First-principles data

r²SCAN+U run on Ga1 O6 Sc2 Ti1 (R3̄, rhombohedral) finished: calculated energy band gap = 2.79 eV
DFT (r2SCAN) run on Ge2 Sn1 Zr1 (C2/m, monoclinic) finished: density = 7.08 g/cm³, decomposition energy (negative if stable) = 66 meV atom⁻¹, cohesive energy (E_coh) = 4.58 eV per atom, DOS(EF) = 0.29 per eV per atom
DFT (r2SCAN) run on Y6Co13Cu5 (P-3m1) finished: mean atomic volume = 14.8 Å3/atom
PBEsol with spin-orbit coupling, self-consistent run on Fe1 Pt2 (I4/mmm, tetragonal) finished: MAE per unit volume K from self-consistent PBEsol calculations = 11.03 MJ/m³, E_MCA per magnetic atom (self-consistent PBEsol+SOC) = 2.969 meV
r²SCAN+rVV10 run on PtTiF7 (I4/mmm) finished: largest site-resolved magnetic moment = 0.40 μ_B, magnetization = 0.00 T, lowest energy among non-FM spin configurations, referenced to FM = -11 meV per magnetic atom
DFT (r2SCAN) run on Ir1 Re1 Ti2 (Fm3̄m, cubic) finished: shear modulus μ = 133 GPa, tensile modulus = 338 GPa
r²SCAN+rVV10 run on CaBr2F8 (I422) finished: shear modulus μ = 16 GPa, tensile modulus = 42 GPa
r²SCAN+rVV10 run on magnesium selenide (MgSe) (I4̄3m, cubic) finished: calculated energy band gap = 3.22 eV [expt.: MgSe (zinc blende, F-43m): band gap = 4.05 eV (300 K)]
r²SCAN+U run on Fe1 O5 Si1 Ti1 (Cc, monoclinic) finished: largest site-resolved magnetic moment = 3.52 μ_B, magnetization = 0.00 T, lowest energy among non-FM spin configurations, referenced to FM = -8 meV per magnetic atom
DFT (r2SCAN) run on Cu3AsO4 (I-42m) finished: formation energy from the elements = -0.72 eV per atom
DFT (r2SCAN) run on Ba2AsI (R-3m) finished: total magnetic moment per atom = 0.00 μ_B/atom
r²SCANh run on Ga1 Li2 Mn1 N4 (I4̄, tetragonal) finished: formation energy from the elements = -0.15 eV per atom